compound; case; functional; remark; result
(0001) surface of ruthenium with every fcc hollow occupied by one hydrogen atom; "surface Ru atom (bonded to 3 H and 9 Ru, and to Al of the adsorbate; 0.1 Å above the adsorbate-free surface's top heavy atom) beside intact adsorbed AlMeCl2, 0.99 nm⁻² coverage"; PBEsol ΔSCF on r2SCAN+rVV10 geometries; its lab check passed, but had no case like this; "Ru 3d5/2 binding energy (referenced to the Fermi level, calibrated to one measured line) 279.73 eV; Ru 3d5/2 relative binding energy (substrate line set to zero) -0.26 eV"
clean (110) surface of tantalum; "Ru atom (in C8H10O2Ru; bonded to 6 C, and to 3 Ta of the surface) of the adsorbed product of the step Ru(dmbd)(CO)3 → Ru(dmbd)(CO)2* + CO* (dmbd = 2,3-dimethylbutadiene), 0.81 nm⁻² coverage"; RPBE ΔSCF on r2SCAN+rVV10 geometries; "its lab check passed, but had no case like this; its calibration, in a metal, may not carry over; the product may have lower forms; less sure for a transition metal in a compound"; Ru 3d5/2 binding energy (referenced to the Fermi level, calibrated to one measured line) 280.04 eV
bare Rh(111); "Ru atom (in C5H5Ru; bonded to 5 C, and to 3 Rh of the surface) of reacted RuCp2 (split into C5H5Ru (on Rh) and C5H5 (on Rh)), coverage 1.01 per nm²"; PBEsol ΔSCF on r2SCAN+rVV10 geometries; "its lab check passed, but had no case like this; its calibration, in a metal, may not carry over; other products may be lower; less sure for a transition metal in a compound"; Ru 3d5/2 binding energy (referenced to the Fermi level, calibrated to one measured line) 279.70 eV
adsorbate-free hexagonal La2O3(0001); Ru atom (bonded to 4 O, and to O of the surface) of intact adsorbed RuO4, 0.83 nm⁻² coverage; HSE06 ΔSCF on r2SCAN+rVV10 geometries; "its lab check passed, but had no case like this; its calibration, in a metal, may not carry over; a little less sure, as it converged slowly; functionals disagree widely; less sure for a transition metal in a compound"; BE(Ru 3d5/2) relative to E_vac of the surface prior to adsorption (single-line experimental calibration) 292.21 eV
hydroxylated m-HfO2(-111) slab with 2.3 singly coordinated and 2.3 bridge-bonded OH groups per nm² of surface; Ru atom (bonded to 8 C) of intact adsorbed RuCpEt(CO)2, 0.76 nm⁻² coverage; PBEsol ΔSCF on r2SCAN+rVV10 geometries; "its lab check passed, but had no case like this; its calibration, in a metal, may not carry over; less sure for a transition metal in a compound"; BE(Ru 3d5/2) relative to E_vac of the surface prior to adsorption (single-line experimental calibration) 287.01 eV
clean (110)-oriented RuAl surface; Ru atom (bonded to 6 C, and to 2 Ru and 2 Al of the surface) of intact adsorbed RuCp2, 1.00 nm⁻² coverage; RPBE ΔSCF on r2SCAN+rVV10 geometries; "its lab check passed, but had no case like this; partly dissociated, with a bond stretched by over 18%; its calibration, in a metal, may not carry over; at best metastable, as a reacted form is lower; less sure for a transition metal in a compound"; Ru 3d5/2 binding energy (referenced to the Fermi level, calibrated to one measured line) 279.66 eV